We ran r2SCAN+rVV10 on CuNi4Se5 in I4/mmm and found that its formation energy per atom is -0.22 eV per atom.

We ran r²SCAN on Mn3PtH in P-4m2 and found that its bulk modulus B is 121 GPa.

When TlFeTe2 in Fdd2 (transition: Néel) is calculated with HSE06 fit to orders, the molecular-field Néel point (HSE06 fit to ordered spin states) is 1690 K, the Weiss temperature θ from exchange constants fitted to HSE06 spin-configuration energies is -862 K, the magnon bandwidth from HSE06 energy mapping is 308 meV and the magnon velocity from HSE06 energy mapping is 91.8 km/s.

We ran r2SCAN+DMFT at 600 K with a fixed double counting, paramagnetic on Zr2TaFe6 in P-3m1 and found that its band gap of the paramagnetic state from DMFT is 0.0 eV, its maximum instantaneous local moment along a single axis (DMFT) is 1.98 Bohr magnetons and its max. long-lived local moment mz (DMFT, PM phase) is 0.81 Bohr magnetons.

When MgCoTe3 in P2_1 is calculated with r2SCAN+rVV10 (remark: the magnetic order is undecided), the magnetic moment is 0.20 Bohr magnetons per atom.

We ran r²SCAN on Mn3C2 in Cmcm and found that its V/N is 9.2 Å³ per atom.

We ran r²SCAN on FeOsO4 in Cmmm and found that its bulk modulus B is 213 GPa.

We ran r²SCAN on TbTiVN4 in P2_12_12_1 and found that its density is 5.69 g/cc.